Calculated properties

- chalcopyrite zinc tin phosphide(001) [I-42d, #122]: r2SCAN+rVV10 (remark: may be polar) surface formation energy 1.20 J m⁻²
- VMoO3 [R-3]: r2SCAN+U incompressibility 210 GPa
- orthorhombic Ga2ZnTa(001) [Cmmm, #65]: PBEsol WF 3.70 eV
- K4V2O7 [P212121]: derived from HSE06, and from the study of self-trapping (r2SCAN, with the carrier's self-interaction removed), with any spin-orbit correction theoretical electron polaron level relative to the valence band maximum, with any spin-orbit correction to E_g 3.45 eV
- orthorhombic NiZr3Sb7 [Pnma, #62]: r2SCAN modulus of rigidity (G) 56 GPa, Young's modulus 140 GPa
- HgSn9Se18 [R3m]: r2SCAN+rVV10 ΔE_f -0.40 eV/atom
- triclinic Ga3FeZn8O9N3(1-10) [P1, #1]: r2SCAN surface formation energy 1.23 J m⁻²
- tetragonal Fe5YGe [P4/nmm, #129]: r2SCAN (remark: the magnetic order is undecided) largest local moment 2.86 μB, saturation magnetic polarisation J_s 1.47 T, magnitude of the spin polarisation P at the Fermi energy 47 %, energy by which FM order is favored over the best competing order 0.0 meV per magnetic atom
- rhombohedral Zr4C3N [R-3m, #166]: r2SCAN theoretical band-gap energy 0.00 eV
- LiY6Mg22 [Fm-3m], interstitial H: r2SCAN binding energy of a single interstitial H atom 0.84 eV, excess volume of the cell with one added H atom over the pristine cell 0.6 Å³, net spin moment change of the simulation cell after inserting one hydrogen atom 0.00 μB
- orthorhombic InAgTeS [I2_12_12_1, #24]: HSEsol ΔE_f -0.43 eV/atom
- tetragonal BiNb2Ta [P4/nmm, #129]: r2SCAN+rVV10 magnetization M 0.00 μB/atom
- Mn3Al2Ge3O12 [Ia-3d]: r2SCAN+U (remark: the magnetic order is undecided) magnetization M 0.00 μB/atom
- BaCuAl [P213]: r2SCAN incompressibility 43 GPa
- orthorhombic chromium trioxide [Ama2, #40]: HSE06 theoretical band-gap energy 3.41 eV [observed: optical gap 2.0 eV]
- tetragonal NbCF [P4/mmm, #123]: r2SCAN volume 12.8 Å³/atom
- hexagonal Mo3Hf2N6(11-21) [P6_3/mcm, #193]: r2SCAN WF 3.68 eV
- Sm2Ni2Si2Br [P-4m2]: r2SCAN (remark: 4f moments left out) magnetization M 0.00 μB/atom
- Li8HgCd3S8 [Cmm2]: r2SCAN+rVV10 volume 19.2 Å³/atom
- orthorhombic Au4Pd5Sc [Cmmm, #65]: r2SCAN volume 16.3 Å³/atom
- hexagonal AlFe3Te2 [P6_3/mmc, #194]: r2SCAN incompressibility 29 GPa
- monoclinic silica [C2/m, #12]: r2SCAN+rVV10 ΔE_f -3.02 eV/atom [observed: SiO2 (alpha, P3121): formation enthalpy -910.94 kJ/mol (298 K)]
- tetragonal BeMgC [P4/nmm, #129]: r2SCAN ΔE_f 0.04 eV/atom
- hexagonal Pd3NaSi2 [P6/mmm, #191]: r2SCAN magnetization M 0.00 μB/atom
- Ni2Pt [I41/amd]: r2SCAN magnetization M 0.70 μB/atom
- orthorhombic PtMg2Ca [Pnma, #62]: r2SCAN modulus of rigidity (G) 26 GPa, Young's modulus 67 GPa
- Ru4IrSi5 [R-3m]: r2SCAN magnetization M 0.00 μB/atom
- orthorhombic NiBF5 [Pnma, #62]: r2SCAN+U+rVV10 magnetization M 0.00 μB/atom
- cubic Al32As31I [P-43m, #215]: r2SCANh volume 22.9 Å³/atom
- KTaWO6 [Cc]: HSE06 theoretical direct gap E_g^dir 3.75 eV, theoretical band gap with SOC 3.67 eV, theoretical density 6.30 g/cm³, decomposition energy (negative if stable) 51 meV per atom
- monoclinic Ti8Rb7O20 [P2_1/m, #11]: r2SCAN (remark: the magnetic order is undecided) magnetization M 0.03 μB/atom
- orthorhombic AuPdIr3Mn2 [Cmmm, #65]: r2SCAN modulus of rigidity (G) 103 GPa, Young's modulus 265 GPa